Within SCAN, alpha-quartz GeO2 is found to have an energy relative to the rutile phase of 89.59 meV per atom. H2Mg [Imma] (started as Imma) was studied in WC (remark: doubtful: it includes the strain energy of another functional's geometry), where its energy relative to the rutile phase equals 129.6 meV per atom. PtO2 [Fm-3m] was studied in SevenNet-l3i5 (machine-learned potential), where its energy relative to the rutile phase equals 377.3 meV per atom. Within rSCAN, F2Zn [Fm-3m] (remark: doubtful: it includes the strain energy of another functional's geometry) is found to have an energy relative to the rutile phase of 128.0 meV per atom. Within DFT (PBEsol), cassiterite (O2Sn) (started as Pnnm) is found to have an energy relative to the rutile phase of 0.000 meV per atom. fluorite-type O2Ru was studied in DFT (PBEsol), where its energy relative to the rutile phase equals 166.4 meV per atom. cubic O2Ti [Fm-3m] was studied in MACE-MPA-0+D3(BJ) (machine-learned potential), where its energy relative to the rutile phase equals 213.3 meV per atom.